When KAu [Pm-3m, cubic] is calculated with r2SCAN+rVV10, the mass per unit volume is 6.84 g/cm^3, the E_coh is 2.60 eV per atom and the N(E_F) is 0.03 per eV per atom.
We ran r2SCAN+rVV10 on Cs3NbTeS3 [Pm] and found that its mass per unit volume is 3.90 g/cm^3, its signed distance to the hull of all other phases (positive above) is 20 meV/atom and its E_coh is 3.99 eV per atom.
We ran PBEsol on BaZnO2 [P3_121, trigonal] and found that its mass per unit volume is 5.92 g/cm^3 and its signed distance to the hull of all other phases (positive above) is -11 meV/atom.
We ran r2SCAN+rVV10 on Li2Bi2TeSe3 [R-3m, rhombohedral] and found that its mass per unit volume is 6.50 g/cm^3 and its E_coh is 3.11 eV per atom.
We ran r²SCAN on La4Os12Ir3As49 [R-3, rhombohedral] and found that its mass per unit volume is 9.24 g/cm^3 and its E_coh is 4.51 eV per atom.
We ran r²SCAN on LaTaO4 [C2/c, monoclinic] and found that its mass per unit volume is 7.69 g/cm^3, its signed distance to the hull of all other phases (positive above) is -50 meV/atom and its E_coh is 7.39 eV per atom.
We ran r²SCAN on MgHf12InGe4C6 [P-6, hexagonal] and found that its mass per unit volume is 11.12 g/cm^3, its E_coh is 6.71 eV per atom and its N(E_F) is 0.35 per eV per atom.
When Sr6Cr2Ge3MoO18 [P-3m1, trigonal] is calculated with r²SCAN, the mass per unit volume is 5.97 g/cm^3, the signed distance to the hull of all other phases (positive above) is 40 meV/atom and the E_coh is 5.49 eV per atom.
We ran r²SCAN on PdZr8As3Te9 [R-3m] and found that its mass per unit volume is 6.79 g/cm^3, its E_coh is 4.82 eV per atom and its N(E_F) is 0.614 per eV per atom.
When GaMo7Si15AsO48 [P1, triclinic] is calculated with r2SCAN+U, the mass per unit volume is 3.89 g/cm^3 and the signed distance to the hull of all other phases (positive above) is 99 meV/atom.
When Sc3Hf3Hg2PbB8N [P31m, trigonal] is calculated with r²SCAN, the mass per unit volume is 9.51 g/cm^3, the signed distance to the hull of all other phases (positive above) is 84 meV/atom, the E_coh is 5.87 eV per atom and the N(E_F) is 0.22 per eV per atom.
When La2Ga2Te [R-3m, rhombohedral] is calculated with r2SCAN+rVV10, the mass per unit volume is 6.54 g/cm^3, the signed distance to the hull of all other phases (positive above) is -51 meV/atom, the E_coh is 4.69 eV per atom and the N(E_F) is 0.26 per eV per atom.
We ran r2SCAN+rVV10 on Ag12Cd5AlSn5MoTe12Se12 [C2, monoclinic] and found that its mass per unit volume is 5.88 g/cm^3 and its E_coh is 3.06 eV per atom.
We ran r²SCAN on wolframite-type FeWO4 and found that its mass per unit volume is 7.65 g/cm^3, its signed distance to the hull of all other phases (positive above) is -8 meV/atom and its E_coh is 6.05 eV per atom. In the lab, it shows a density of 7.5 g/cm³ (ferberite, specific gravity).
When Ti4C3N [R-3m, rhombohedral] is calculated with r²SCAN, the mass per unit volume is 5.03 g/cm^3, the signed distance to the hull of all other phases (positive above) is 6 meV/atom, the E_coh is 7.04 eV per atom and the N(E_F) is 0.18 per eV per atom.
When LiY7GeSi7 [Pmmn] (no spin) is calculated with r²SCAN, the mass per unit volume is 4.34 g/cm^3, the E_coh is 5.01 eV per atom and the N(E_F) is 0.465 per eV per atom.